Computed values

Formula & Symmetry & System & Method & Remark & Result & measured \\
\hline
CSi$_3$ & R3m & - & r2SCAN+rVV10 & doubtful: it includes the strain energy of another functional's geometry & E$_f$ 0.3 eV per atom & - \\
Bh CoPt & P-6m2 & - & DFT (PBEsol) & - & ρ 16.11 g/cc; mean nearest-neighbor separation 2.612 Å; lattice parameter along the a axis 2.680 Å; lattice constant c 4.209 Å; mean bond length between the Pt site and its 12 nearest neighbours 2.646 Å & CoPt (phase not stated): density = 15.7 g/cm³ (X-ray density) \\
B$_5$P$_3$As$_2$ & R3m & - & GFN1-xTB (tight binding) & - & electron band mass 0.45 m0 & - \\
Bi4PO4Cl & C2/m & - & HSE06@PBE & - & calculated E$_{gap}$ 1.0 eV & - \\
ZnSiN2 & R3m & - & DFT (PBEsol) & doubtful & static k value 11 & - \\
Fe$_{10}$Cr$_2$Tm & Immm & - & DFT (PBE) & - & cell volume per atom 12 Å³/atom & - \\
InSc$_3$N$_4$ & Pm$\bar{3}$m & - & hybrid DFT (HSE06) & - & calculated minimum direct band gap 1.753 eV & - \\
InB4P5 & Cm & - & PET-OMAD-S (machine-learned potential) & - & lowest Γ-point phonon frequency excluding acoustic modes (imaginary reported as negative) 80.28 cm-1 & - \\
GaAl$_2$In$_3$Se$_6$ & - & freestanding sheet, biaxial in-plane strain ε = +2.25% & DFT (PBEsol) & - & mean nearest-neighbor separation 2.564 Å; distance between the outermost atomic planes 5.035 Å; shortest Ga–neighbor distance in the first coordination shell 2.560 Å; longest Ga bond length in the first coordination shell 2.630 Å & - \\
VBiSe$_4$ & P$\bar{6}$m2 & - & PBE+D3(BJ) & - & E$_f$ -0.2 eV per atom & - \\
NiTi$_3$Si$_4$ & Pm & - & DFT (PBEsol) & - & cell volume per atom 14 Å³/atom & - \\
Gd2O3 & P-3m1 & on the lattice of Y2O3 & DFT (PBEsol) & - & mean nearest-neighbor separation 2.263 Å; mean bond length between the Gd site and its 7 nearest neighbours 2.356 Å & - \\
Ni$_2$CoFe & F$\bar{4}$3m & - & vdW-DF-C09 & - & DOS near E$_F$ (about ±0.2 eV) 1.124 states/eV per atom; ⟨v$_F$⟩ 2.222 10⁵ m/s; spin polarization around the Fermi energy -65.39 %; maximum local spin moment 2.678 μB & - \\
MoTiN$_2$ & P$\bar{6}$m2 & (0001) in-plane biaxial strain of -0.8% & DFT (PBE) & - & calculated E$_{gap}$ 0.0 eV & - \\
YSc2InN4 & P2/m & - & DFT (PBEsol) & - & hole effective mass m$_h$* harmonically averaged over directions 0.395 m0 & - \\
BiNbLi$_2$O$_6$ & R$\bar{3}$ & (11$\bar{2}$0) in-plane biaxial strain of -3% & DFT (PBE) & - & calculated minimum direct band gap 1.903 eV & - \\